{"formula": "amorphous In-Ga-Zn oxide (In:Ga:Zn = 3:2:1)", "case": "O atom (bonded to 1 In, 2 Ga and 1 Zn; 2.78 Å from the defect) at interstitial H (charge -1; as H on metal; nearest metals Ga at 1.7 Å, Ga at 1.9 Å, Ga at 2.8 Å, Ga at 2.9 Å and In at 3.3 Å)", "xc": "LAK on r2SCAN geometries", "remark": "such values missed their lab check; a learned potential made the glass; usually not the lowest form at this charge", "C_Q (e²qQ/h) of ¹⁷O [MHz]": 2.63}
{"formula": "a single Au adatom at a B step (with a triangular microfacet) of Zr(0001)", "xc": "transition-state theory on PBEsol", "remark": "the same calculation in r2SCAN+rVV10 missed its lab check on barriers; the prefactor is assumed, and may be tenfold off", "rate constant k(25 °C) per path for descent of the step by the exchange mechanism [s⁻¹]": 3.7e+06, "rate constant k(100 °C) per path for descent of the step by the exchange mechanism [s⁻¹]": 4.8e+07, "rate constant k(250 °C) per path for descent of the step by the exchange mechanism [s⁻¹]": 9e+08, "rate constant k(400 °C) per path for descent of the step by the exchange mechanism [s⁻¹]": 4.6e+09}
{"formula": "a-In–Ga–Zn–O with cation ratio In:Ga:Zn = 2:3:1", "case": "In atom (bonded to 5 O at 2.06 to 2.19 Å), melt-quench model no. 3, without defects", "xc": "LAK on r2SCAN geometries", "remark": "such values missed their lab check, which had only other elements; a learned potential made the glass", "¹¹⁵In quadrupolar coupling constant C_Q [MHz]": -195}
{"formula": "the third transition state in the aqueous cleavage of the Si-O bond of Si(OH)F2-OH by H3PO4 with H3O⁺", "case": "3 further explicit waters, etchant at 1 mol/L, its parts already together, associative path; at this point: Si-O breaks", "xc": "ωB97M-V/SMD//B3LYP-D4", "Si-O Wiberg bond order (bond to the leaving group)": 0.20, "q_IAO(central Si) [e]": 2.04, "leaving O atom charge (IAO) [e]": -0.74}
{"formula": "a single Ge adatom on bare AlN(10-10)", "xc": "rev-vdW-DF2", "remark": "the same calculation in r2SCAN+rVV10 missed its lab check on barriers; assumes that the spin changes freely along the path", "ΔE_hop, easy direction [eV]": 0.193, "second-lowest directional hopping barrier for surface diffusion [eV]": 1.568}
{"formula": "tetragonal ZrSiO4 (zirconium(IV) silicate)", "sg": "I41/amd, no. 141", "case": "F_O center, charge 0, spin 1/2, about Cs symmetry, nucleus: Zr with 8 O at 2.12 to 2.31 Å, 3.63 Å from the atom with the most spin", "xc": "PBEsol on HSE06 geometries", "remark": "hardly checked against measurements for such a metal; this charge is never the stable one; the orbital term is left out, and may be large; the isotropic part lacks core polarization", "⁹¹Zr dipolar hyperfine term T (A∥ = a_iso + 2T) [MHz]": -0.65}
{"formula": "(0001) surface of InN, hydrogen-terminated away from the reaction site", "case": "reaction SiH2Cl2(g) + NH2* → NH(SiH2Cl)* + HCl(g) (exchange with a surface group; the two bonds swap partners) at a surface In atom, H adatoms at 0.75 per surface atom, one of them on an adjacent In, 1.30 nm² cell", "xc": "ωB97M-V//r2SCAN+rVV10", "remark": "not checked against measurements; a higher saddle may lie on the way; the saddle may be that of another motion; the surface rearranged as it relaxed", "energy barrier measured from an intermediate [eV]": 2.09, "energy of the transition state above the separated reactants [eV]": -0.20, "E_a,rev (from an intermediate) [eV]": 2.07, "effective energy barrier including the desorption step (largest climb from any state to any later state) [eV]": 2.17}
{"formula": "SiO2/Si0.75Ge0.25(110) stack with the Si0.75Ge0.25 coherently strained to silicon", "case": "O atom (bonded to 2 Si at 1.62 Å with an angle of 128°; 2.2 Å from the defect's centre; 5.3 Å into the amorphous SiO2 from the interface) at a Si dangling bond (backed by three O) with added Cl (charge 0; 4.6 Å into the amorphous SiO2 from the interface) in a stack", "xc": "r2SCAN ΔSCF on HSE06 geometries", "remark": "atoms' shifts narrowly missed their lab check; one small model of the interface", "O 1s BE shift (reference: mean peak position inside the amorphous SiO2, defect absent) [eV]": 0.02}
{"formula": "a-GeSe2", "case": "one HCl molecule, at the limiting aperture of a single model cell, centered 1.69 Å from the closest atom of the undeformed glass, with a nearest contact of 2.20 Å from diffusant H to network Se", "xc": "r2SCAN+rVV10", "remark": "not checked against measurements; a learned potential made the glass; the gas only turns or shifts at the saddle; the barrier is only a lower bound for its path; a lower path may be missing; the top is approximate, as no saddle converged", "permeation barrier (highest point on the lowest-barrier path through the glass, relative to the free gas) [eV]": 0.75, "zero-point energy (ZPE) correction to the energy barrier for permeation [eV]": 0.04}
{"formula": "P replacing Co at the Σ3 (112)[1-10] symmetrical tilt grain boundary in C1 CoSi2", "case": "Co substitutional site, 1.2 Å off the boundary plane, 1 solute/1.04 nm²", "xc": "DFT-r2SCAN", "remark": "not checked against measurements", "E_seg vs. substitutional solute in bulk CoSi2 (E_seg < 0: segregation favored) [eV]": 0.04}
{"formula": "vacuum-separated Hf0.5Zr0.5O2 (011) slab containing 8 cation planes and constructed from the non-centrosymmetric orthorhombic structure (space group Pca2_1)", "case": "P along c, Hf/Zr alternating planes, ε_biax = -3%, +P face covered by 1 OH⁻ and −P face by 1 H⁺ per 35 Å² cell", "xc": "PBEsol on r2SCAN+rVV10 geometries", "remark": "not checked against measurements; it may have no barrier to the lower form; only metastable", "surface energy per unit area (mean of both faces, relative to the equally strained crystal and free H2O at 0 K) [J m⁻²]": 1.0, "energy relative to unstrained bulk monoclinic (P21/c) phase and free H2O at 0 K [meV per cation]": 407.1}
{"formula": "hexagonal VSi2 (vanadium disilicide)", "sg": "P6222, no. 180", "case": "antisite disorder, chemical long-range order 0.50 (1 ordered, 0 random), spin-polarized from a ferromagnetic start", "xc": "DFT-PBEsol", "remark": "the lattice partly rebuilt itself on relaxing; a cell changed shape, which a film might not allow", "approx. V share of PDOS(E_F) [%]": 86, "approx. Si share of PDOS(E_F) [%]": 14}